DFT results

[a mean-field microkinetic model on rev-vdW-DF2 (worse than guessing on published processes)] thermal ALD of Ir on Ir(111) from Ir(MeCp)(chd), then O2, then NH3, doses: 10 Pa for 2 s then 100 Pa for 10 s then 100 Pa for 10 s, with 5 s purges, chd: 1,3-cyclohexadiene (remark: this model missed its lab check; the model has no sink for the precursor's carbon, so any that stays limits growth; self-limited growth, with solid C favoured; not yet steady): net Ir gain per ALD cycle at a substrate temperature of 200 °C = 0.48 atoms/nm²